Calculated properties

We ran DFT-LDA on hexagonal AuHf₄C₂P (P-6m2) and found that its formation energy is -1.0 eV per atom. When monoclinic ordered In₂.₅Ga₀.₅NBi₂ (C2) is calculated with r2SCAN meta-GGA, the mean distance from the N site to its 4 nearest neighbours is 2.132 Å. When V3N (P6322) (on the lattice of Fe3N) is calculated with HSE06 hybrid DFT (remark: without LO-TO splitting), the highest zone-center phonon frequency is 692 cm⁻¹. We ran r2SCAN meta-GGA on tetragonal ordered Mg₀.₅Cd₀.₅SiAs₂ (I-4) (-2.4% [110] uniaxial strain) (remark: without LO-TO splitting) and found that its highest zone-center phonon frequency is 394 cm⁻¹. We ran r2SCAN+SOC on hexagonal MnO (P6₃mc) (fixed CdO cell) and found that its net magnetic moment is 2.5 μB per atom. When rhombohedral Ga₅PBi₃Sb (R3m) is calculated with PET-OMAD-S (machine-learned potential), the formation energy is 0.0 eV per atom. When Na2InGaTe4 (I-4) is calculated with DFT (PBEsol), the lowest optical phonon at the zone centre (negative if imaginary) is 28.29 cm⁻¹, the mean electronic relative permittivity is 6.666 and the long-wavelength refractive index (mean over directions) is 2.582. We ran r2SCAN meta-GGA on triclinic ordered BaTeSe₀.₅S₀.₅ (P1) (biaxially strained by -1.2% in the (001) plane) and found that its calculated band gap is 0.5 eV. When rhombohedral ordered Sr₀.₅Ca₀.₅ (R-3m) is calculated with r2SCAN+D3(BJ), the formation energy is 0.0 eV per atom. When 2H-CuYO₂ (+1.6% strain along [0001], no Poisson relaxation) is calculated with r2SCAN+D3(BJ)-ATM, the lowest optical phonon at the zone centre (negative if imaginary) is 44.05 cm⁻¹, the mean electronic relative permittivity is 4.611, the long-wavelength refractive index (mean over directions) is 2.147 and the birefringence (extraordinary less ordinary index) is -0.143. When rhombohedral AlInO₃ (R3m) (+1% [11-20] uniaxial strain) is calculated with PET-OMAD-S (machine-learned potential), the energy relative to the unstrained cell is 0.652 meV/atom and the uniaxial stress, positive in tension is 1.938 GPa. We ran BEEF-vdW on hexagonal Ru₂Si (P-62m) and found that its density of states within about 0.2 eV of the Fermi level is 0.800 states/eV per atom. We ran HSE06 hybrid DFT on Zn2In3GaO8 (R-3m) and found that its calculated band gap is 3.1 eV. When monoclinic Hg₂SnTl₂Te₄ (C2/m) is calculated with PET-OMAD-S (machine-learned potential), the formation energy is -0.2 eV per atom. When Si3C (P-3m1) (+3% uniaxial strain along [11-20], other dimensions held) is calculated with CHGNet 0.3.0 (machine-learned potential) (remark: doubtful: it relaxed to a cell whose proportions differ from the given one's by over 8%; without LO-TO splitting), the highest zone-center phonon frequency is 645 cm⁻¹. We ran DFT (PBEsol) on tetragonal Au₂ReTi₃ (P4/mmm) and found that its density of states within about 0.2 eV of the Fermi level is 0.820 states/eV per atom, its spin polarisation near the Fermi level is 10.93 %, its shear modulus (Hill average) is 65.36 GPa, its Young's modulus (Hill average) is 174.7 GPa, its elastic constant C11 is 274.8 GPa and its elastic constant C12 is 132.0 GPa. When monoclinic SnInAu₁₀ (C2/m) is calculated with DFT (PBEsol) (remark: without LO-TO splitting), the highest zone-center phonon frequency is 150 cm⁻¹. When orthorhombic ordered Cd₀.₇₅Hg₀.₂₅S₀.₇₅Te₀.₂₅ (Pmm2) is calculated with DFT (PBEsol), the formation energy is -0.5 eV per atom. We ran BEEF-vdW on tau-AlMn (+1% [100] uniaxial strain) and found that its volume is 13 Å³ per atom. We ran WC on orthorhombic AuPd₂V (Fmmm) and found that its density of states within about 0.4 eV of the Fermi level is 0.762 states/eV per atom and its largest spin moment on one atom is 1.722 μB. We ran r2SCAN meta-GGA on hexagonal RuTaGe (P-6m2) and found that its resistivity times mean free path, ρλ (in the basal plane) is 14.02 10⁻¹⁶ Ω m² and its resistivity times mean free path, ρλ (along c) is 6.192 10⁻¹⁶ Ω m². When tetragonal PH₄Br (P4/nmm) (shear strain of +3% between the [100] and [001] directions) is calculated with rVV10 (remark: without LO-TO splitting), the highest zone-center phonon frequency is 2380 cm⁻¹. We ran r2SCAN+rVV10 on tetragonal Ni₃CaB (P4mm) (remark: doubtful: it includes the strain energy of another functional's geometry) and found that its formation energy is -0.2 eV per atom. We ran PBEsol+D3(BJ) on monoclinic PbTl₂HgBr₄ (C2/m) (biaxially strained by -1.5% in the (010) plane) and found that its calculated band gap is 1.7 eV.